First-principles data

* YNbSe4 [I41/a]: PBEsol (remark: doubtful) harmonic mean of the directional hole effective masses 0.680 mₑ
* CuMn2InS4 [I-42m]: PBEsol harmonic mean of the directional hole effective masses 2.279 mₑ, maximum atom-resolved spin moment 3.832 μB
* cubic Ca1 Ge1 S2 [Fd-3m, no. 227]: PBEsol harmonic mean of the directional hole effective masses 0.978 mₑ, G_Hill 42.02 GPa, aggregate Young's modulus Y (VRH) 104.3 GPa, C11 162.8 GPa, C12 19.10 GPa
* Rb2SrSn2S4 [C2/m], +2% biaxial strain in the (001) plane, other dimensions held: WC harmonic mean of the directional hole effective masses 0.651 mₑ